Simulation summary

At the DFT (r2SCAN) level, AlCo6B6 [Cmmm, #65] shows a V/N of 8.1 Å^3/atom.

According to DFT (r2SCAN), Sr3Ge4O7Se4 [Cm, #8] has a magnetic moment per atom of 0.00 μB per atom.

At the DFT (r2SCAN) level, Ga3Ni3Mn2 [P6_3/mcm, #193] shows a formation energy from the elements of -0.25 eV/atom.

At the rev-vdW-DF2 level, BiNaO2 [Pm, #6] shows a formation energy from the elements of -1.42 eV/atom.

At the DFT (r2SCAN) level, Pt4Sb2Te2Cl [P2/m, #10] shows a ρ of 8.93 g/cm³, an energy relative to competing phases of 52 meV atom⁻¹, an E_coh of 4.18 eV/atom and a density of states at the Fermi energy of 0.34 per eV per atom.

At the DFT (r2SCAN) level, Ga2Co3Ge2 [R-3m, #166] shows a V/N of 12.7 Å^3/atom.

At the r2SCAN+U level, ScCr(BO3)2 [R-3] shows a V/N of 9.3 Å^3/atom.

At the r2SCAN+U level, FeNdBa2O5 [P2_1/c, #14] shows a first-step weight loss due to O2 release of 1.3 %.

At the DFT-PBE level, vanadium(III) oxyfluoride (VOF) [P2_13, #198] shows a ρ of 4.70 g/cm³, an energy relative to competing phases of 104 meV atom⁻¹, an E_coh of 5.66 eV/atom and a density of states at the Fermi energy of 0.24 per eV per atom. Experimentally, VOF (rutile, P42/mnm) has a density of 4.46 g/cm³ (directly observed density).

According to DFT (r2SCAN), Ca2Na2NCl3 [R-3m, #166] has a V/N of 20.1 Å^3/atom.

According to DFT-PBE, VK3Se4 [Cmc2_1, #36] (no spin) has a ρ of 3.07 g/cm³ and an E_coh of 3.36 eV/atom.

According to DFT (r2SCAN), AlSrSbTe4 [P-1, #2] has a V/N of 38.0 Å^3/atom.